DFT results

r²SCAN predicts that Pd3PtIn2 in Cmmm, no. 65 has a reflectance (450 nm) of 54 %, a reflectance (550 nm) of 57 %, a reflectance (633 nm) of 61 % and a reflectance (650 nm) of 61 %.

r²SCAN+rVV10 predicts that C2H6Cl4STe in P2_1/c, no. 14 has a field gradient Vzz (Te) of 11.6 ×10²¹ V/m², a field gradient's asymmetry (Te) of 0.55, a field gradient Vzz (S) of -15.8 ×10²¹ V/m², a field gradient's asymmetry (S) of 0.83, a quadrupole coupling size (S) of 26.4 MHz and a highest NQR line (S) of 14.7 MHz.

r²SCAN gives SrMgPdZn in R3m an interband ε2 (3 eV) of 4.3 and an interband ε2 (5 eV) of 3.1.

r²SCAN predicts that Ag2MgGeS4 in I-4, no. 82 has a mean Bader basin volume (Ag) of 22.3 Å³, a mean Bader basin volume (Mg) of 6.4 Å³, a mean Bader basin volume (Ge) of 13.0 Å³ and a mean Bader basin volume (S) of 28.7 Å³.